DFT results

Within r²SCAN, 3C-SiC (F-43m) with Cd on 1.56% of the Si sites (7.6×10²⁰ cm⁻³) (periodic array of neutral dopants, at the undoped r2SCAN lattice, no spin-orbit coupling) (remark: not checked against measurements; the valence band edge is ill-defined) is found to have a shift on doping of the lowest level into which the valence band edge splits (majority spin) of -0.158 eV, a spectral weight of the lowest level into which the valence band edge splits (majority spin) of 61 %, a shift on doping of the second-lowest level into which the valence band edge splits (majority spin) of 0.254 eV and a spectral weight of the second-lowest level into which the valence band edge splits (majority spin) of 36 %.
Within r²SCAN, InAlP2 (P-4m2) with Ge on 6.25% of the P sites (1.4×10²¹ cm⁻³) (ordered alloy, periodic array of neutral dopants, at the undoped r2SCAN lattice, no spin-orbit coupling) (remark: not checked against measurements) is found to have a shift on doping of the lowest level into which the valence band edge splits (minority spin) of -0.567 eV, a spectral weight of the lowest level into which the valence band edge splits (minority spin) of 8 %, a shift on doping of the second-lowest level into which the valence band edge splits (minority spin) of -0.354 eV, a spectral weight of the second-lowest level into which the valence band edge splits (minority spin) of 16 %, a shift on doping of the third-lowest level into which the valence band edge splits (minority spin) of 0.254 eV and a spectral weight of the third-lowest level into which the valence band edge splits (minority spin) of 41 %.